DFT results

| compound | symmetry | case | functional | remark | result | experiment |
|---|---|---|---|---|---|---|
| V4PdZn | P4/mmm | - | r²SCAN | - | formation energy -0.07 eV/atom | - |
| Rh6MgSi4 | P-6m2 | - | r²SCAN | - | volume 14.0 Å³/atom | - |
| HfZrAu2Al2 | Amm2 | - | mBEEF | - | volume 18.1 Å³/atom | - |
| TaW3Si8 | Pmmm | - | MACE-MPA-0 (machine-learned potential) | - | shear modulus (Hill average) 181.8 GPa; Young's modulus (Hill average) 446.8 GPa; Poisson's ratio (Hill average) 0.229; longitudinal speed of sound in a polycrystal 7.314 km/s; transverse speed of sound in a polycrystal 4.337 km/s; elastic Debye temperature 597.6 K | - |
| BiScS3 | R3c | uniaxially strained by +0.8% along [1-100] | PET-OMAD-S (machine-learned potential) | - | volume 23.4 Å³/atom | - |
| Zn2HgS3 | C2 | - | TASK | - | hole mass (harmonic mean over directions) 0.600 m_e | - |
| BaSe | P63/mmc | - | HSE | doubtful: it includes the strain energy of another functional's geometry | formation energy -2.23 eV/atom | BaSe (Fm-3m): formation enthalpy = -89 kcal/mol (298.15 K) |
| CoAuS2 | R-3m | - | B1WC | - | computed band gap 1.19 eV | - |
| Sn2Zn2HgTe5 | Imm2 | - | HSE | - | volume 27.8 Å³/atom | - |
| SeS2 | C2 | uniaxially strained by +1.5% along [010] | PBEsol on HSE06 bands + spin-orbit coupling | - | electron mobility at 300 K (mean over directions) 28.92 cm²/(V s); electron mobility at 300 K (along the stress) 28.92 cm²/(V s); electron mobility at 300 K (across the stress, on average) 28.92 cm²/(V s); hole mobility at 300 K (mean over directions) 54.88 cm²/(V s); hole mobility at 300 K (along the stress) 40.87 cm²/(V s); hole mobility at 300 K (across the stress, on average) 61.89 cm²/(V s) | - |
| SnInPdMg | P3m1 | - | HSE | - | lowest optical phonon at the zone centre (negative if imaginary) 76.83 cm⁻¹ | - |
| GeAs2Te4 | R-3m | - | HSE | - | computed band gap 0.47 eV | - |
| ReHf2S3Te3 | P3m1 | - | rVV10 | - | volume 25.5 Å³/atom | - |
| Ta2GaB | R3m | - | HSE | - | volume 14.9 Å³/atom | - |
| ordered GaP0.75As0.25 | P3m1 | +1% biaxial strain parallel to (11-20) | r²SCAN | - | volume 21.2 Å³/atom | - |
| HfSnGe2O7 | C2 | - | GGA-PBEsol | - | formation energy -2.10 eV/atom | - |
| Ru3Ti2Sb2 | R3m | - | r2SCAN+SOC | - | computed smallest direct gap 0.965 eV | - |
| CaHgI2 | R-3m | - | GGA-PBEsol | without LO-TO splitting | highest zone-center phonon 214 cm-1 | - |
| Cd3HgZn2Se6 | Cm | - | HSE | - | volume 27.0 Å³/atom | - |
| ordered PbSnSe1.5Te0.5 | Cm | - | vdW-DF2 | - | hole mass (harmonic mean over directions) 0.253 m_e | - |
| TaVPt6 | Cmmm | +2.4% biaxial strain in the (001) plane | HSE12s | - | magnetic moment 0.23 μB/atom | - |
| ZnCuRhAu | F-43m | - | GGA-PBEsol | - | lowest optical phonon at the zone centre (negative if imaginary) 139.2 cm⁻¹; electron-phonon coupling constant λ 0.094; electrons' mean free path at 300 K 43.41 nm | - |
| Al2B3As3Sb2 | Imm2 | at a pressure of 8 GPa | MACE-MPA-0 (machine-learned potential) | - | volume 17.6 Å³/atom | - |
| MgSn5 | P-62m | - | HSE | - | lowest optical phonon at the zone centre (negative if imaginary) 13.31 cm⁻¹ | - |